Formula	Space group	Method	Remark	Structural energy difference relative to the P63/m form [meV/atom]
cubic germanium nitride	I-43d	LDA	doubtful: it includes the strain energy of another functional's geometry	40.00